First-principles data

Compound, Space group, Case, Theory, "Bond distance r_Ga–N (bond with the largest elongation, shear strain 17.5%) [Å]", "Bond distance r_Ga–N (bond with the largest elongation, shear strain 21%) [Å]", "Bond distance r_Ga–N (bond with the largest elongation, shear strain 24.5%) [Å]", "Bond distance r_Ga–N (bond with the largest elongation, shear strain 28%) [Å]", "Bond distance r_Ga–N (bond with the largest elongation, shear strain 29.8%) [Å]", "Bond distance r_Ga–N (bond with the largest elongation, shear strain 31.5%) [Å]"
gallium(III) nitride (GaN), #186, "ordered alloy with In on 1 of 4 Ga sites, wurtzite-type, uncharged Ga3InN4 cell with P3m1 symmetry, In ordered into full (0001) monolayers, shear plane (10-10), shear direction [-12-10], stress-free in all other components", r2SCAN, 2.043, 2.057, 2.069, 2.078, 2.084, 2.087